Calculated properties

Task: estimate the r2SCAN+U result for Li4Fe3GaO8 (space group R-3m).
Answer: atomic volume 9.1 Å^3/atom

Q: What does HSE06 give for Cs2HfO3 (space group Cmcm)?
A: The atomic volume is 21.7 Å^3/atom.

Task: estimate the r²SCAN result for Ti6PdIn (space group Pm-3).
Answer: atomic volume 17.0 Å^3/atom

Task: estimate the r²SCAN result for NdFeAl4 (space group Pmma) (spin-restricted).
Answer: atomic volume 17.7 Å^3/atom